DFT results

Calculations on gas-phase negative ion formation via e⁻ + TaCl5(AsH3) → TaCl4(AsH3)⁻ + Cl with PBE0-D3(BJ)//ωB97X-D3(BJ) (remark: not checked against measurements) yield a thermochemical threshold at 0 K of 1.77 eV.
Calculations on the gas-phase dissociative ionization e⁻ + GaF3(thf) → GaF3 + THF⁺ + 2 e⁻ (thf: tetrahydrofuran) with r²SCAN-D4//ωB97X-D3(BJ) (remark: not checked against measurements) yield a thermochemical threshold at 0 K of 10.38 eV.
Calculations on electron attachment to an isolated NiPr2 molecule with dissociation into neutral CH3CHNCH(CH3)2 and the CH3⁻ anion (parent molecule: diisopropylaminyl radical) with CCSD(T)//ωB97X-D3(BJ) (remark: not checked against measurements) yield a thermochemical threshold at 0 K of 0.69 eV.
Calculations on the gas-phase dissociative electron attachment e⁻ + In(allyl)Me → In(allyl) + CH3⁻ with r²SCAN-D4//ωB97X-D3(BJ) (remark: not checked against measurements; a structure keeps a stray imaginary mode) yield a thermochemical threshold at 0 K of 0.85 eV.
With B2GP-PLYP-D3(BJ)//ωB97X-D3(BJ), we obtain for the gas-phase dissociative electron attachment e⁻ + AlOBr → AlBr⁻ + O (remark: not checked against measurements) a thermochemical threshold at 0 K of 4.18 eV.
Calculations on the electron-induced dipolar dissociation of gaseous ReO2H into O⁻ and Re(O)H⁺ with r²SCAN-D4//ωB97X-D3(BJ) (remark: not checked against measurements; a ground state's spin is unsure) yield a thermochemical threshold at 0 K of 14.22 eV.
Calculations on the gas-phase dissociative electron attachment e⁻ + RuCp(SiH3)(CO) → RuCp(SiH3)⁻ + CO with r²SCAN-D4//ωB97X-D3(BJ) (remark: not checked against measurements; a ground state's spin is unsure) yield a thermochemical threshold at 0 K of 2.03 eV.
Calculations on the gas-phase dissociative electron attachment e⁻ + GaCl2(OSiMe3) → GaCl(OSiMe3)⁻ + Cl with ωB97M-V//ωB97X-D3(BJ) (remark: not checked against measurements) yield a thermochemical threshold at 0 K of 1.27 eV.
Calculations on the gas-phase dissociative electron attachment e⁻ + GaCl2(Me-amd) → GaCl(Me-amd) + Cl⁻ (Me-amd: N,N'-dimethylacetamidinato) with B2GP-PLYP-D3(BJ)//ωB97X-D3(BJ) (remark: not checked against measurements) yield a thermochemical threshold at 0 K of 1.01 eV.
Calculations on electron attachment to an isolated Al(SiH3)2 molecule with dissociation into neutral Al(SiH3) and the SiH3⁻ anion with r²SCAN-D4//ωB97X-D3(BJ) (remark: not checked against measurements) yield a thermochemical threshold at 0 K of 0.60 eV.
With r²SCAN-D4//ωB97X-D3(BJ), we obtain for the gas-phase dissociative electron attachment e⁻ + InCl2(NH3) → InCl(NH3) + Cl⁻ (remark: not checked against measurements) a thermochemical threshold at 0 K of -1.08 eV.
With ωB97M-V//ωB97X-D3(BJ), we obtain for the gas-phase ion-pair formation e⁻ + IrCp(CO)(CNMe) → IrCp(CO)⁺ + CNMe⁻ (as loosely held pieces) + e⁻ (CNMe: methyl isocyanide) (remark: not checked against measurements; far from the other functionals) a thermochemical threshold at 0 K of 9.96 eV.
With PBE0-D3(BJ)//ωB97X-D3(BJ), we obtain for the gas-phase dissociative ionization e⁻ + C2H6 → C2H5⁺ + H + 2 e⁻ (parent molecule: ethane) a thermochemical threshold at 0 K of 12.29 eV.
Calculations on the gas-phase dissociative electron attachment e⁻ + Si(nPr)(OMe)3 → Si(nPr)(OMe)2⁻ + OCH3 with r²SCAN-D4//ωB97X-D3(BJ) (remark: not checked against measurements) yield a thermochemical threshold at 0 K of 3.87 eV.
With ωB97M-V//ωB97X-D3(BJ), we obtain for the gas-phase dissociative ionization e⁻ + 4-NCC6H4NH2 → C7H4N⁺ (SMILES N#Cc1cc[c]cc1) + NH2 + 2 e⁻ (parent molecule: 4-aminobenzonitrile) a thermochemical threshold at 0 K of 13.31 eV.
Calculations on the EI fragmentation Si2H5Cl + e⁻ → [SiH3]⁺ + SiH2Cl + 2e⁻ (gas phase) (parent molecule: chlorodisilane) with PBE0-D3(BJ)//ωB97X-D3(BJ) (remark: not checked against measurements) yield a thermochemical threshold at 0 K of 11.37 eV.